Simulation summary

S on Se's site in free-standing monolayer GaSe by HSE06 → stable charge state at midgap Fermi level 0.00 e, q of the only stable charge state 0.00 e
Cr_Se in free-standing monolayer 2H-WSe$_{2}$ by dielectric-dependent range-separated hybrid r²SCAN → stable charge state at midgap Fermi level 0.00 e, upper end of the range of stable charges 1 e, smallest stable q (signed) -1 e
vanadium on W's site in free-standing monolayer WSSe (Janus 2H) by HSE06 → stable charge state at midgap Fermi level -1 e, upper end of the range of stable charges 0.00 e, smallest stable q (signed) -1 e
N-for-S substitution in suspended single-layer GeS with puckered (phosphorene-like) structure by dielectric-dependent range-separated hybrid r²SCAN → stable charge state at midgap Fermi level -1 e, upper end of the range of stable charges 1 e, smallest stable q (signed) -1 e
Ti_Mo-V_Se defect pair in a free-standing 2H-MoSe$_{2}$ monolayer by dielectric-dependent range-separated hybrid r²SCAN → stable charge state at midgap Fermi level -1 e, upper end of the range of stable charges 1 e, smallest stable q (signed) -2 e
In_S in free-standing monolayer 2H-MoS$_{2}$ by rev-vdW-DF2 → stable charge state at midgap Fermi level 0.00 e
Ti_Zr point defect in suspended monolayer 1T-ZrS$_{2}$ by HSE06 (remark: a charge is only barely stable) → stable charge state at midgap Fermi level 0.00 e, upper end of the range of stable charges 2 e, smallest stable q (signed) -1 e
a vacancy of Te beside a vacancy of Te across the layer in free-standing monolayer 2H-WTe2 by HSE06 → stable charge state at midgap Fermi level 0.00 e, upper end of the range of stable charges 0.00 e, smallest stable q (signed) -1 e
substitutional Mo on the Se site of freestanding single-layer Janus MoSSe (2H phase) by HSE06 → stable charge state at midgap Fermi level 0.00 e, upper end of the range of stable charges 1 e, smallest stable q (signed) -1 e
C_i (within the layer) in free-standing single-layer InSe by dielectric-dependent range-separated hybrid r²SCAN → stable charge state at midgap Fermi level 0.00 e, upper end of the range of stable charges 1 e, smallest stable q (signed) -2 e
single W atom adsorbed on a suspended 2H-WS$_{2}$ monolayer by dielectric-dependent range-separated hybrid r²SCAN → stable charge state at midgap Fermi level 0.00 e, upper end of the range of stable charges 1 e, smallest stable q (signed) -1 e
In on Sn's site in free-standing monolayer 1T-SnS2 by dielectric-dependent range-separated hybrid r²SCAN → stable charge state at midgap Fermi level -1 e, upper end of the range of stable charges 1 e, smallest stable q (signed) -1 e
free-standing 2H-MoTe$_{2}$ ML with Nb at one Mo site and an H atom adsorbed beside it by HSE06 → stable charge state at midgap Fermi level 0.00 e, q of the only stable charge state 0.00 e
single Ge-for-B substitution adjacent to adsorbed atomic hydrogen in a monolayer of hexagonal BN in vacuum by r²SCAN+rVV10 → stable charge state at midgap Fermi level 0.00 e
Ru on Pt's site in free-standing monolayer 1T-PtSe2 by dielectric-dependent range-separated hybrid r²SCAN → stable charge state at midgap Fermi level 0.00 e, upper end of the range of stable charges 1 e, smallest stable q (signed) -1 e
an adatom of F on free-standing monolayer SnO by dielectric-dependent range-separated hybrid r²SCAN → stable charge state at midgap Fermi level -1 e, upper end of the range of stable charges 1 e, smallest stable q (signed) -1 e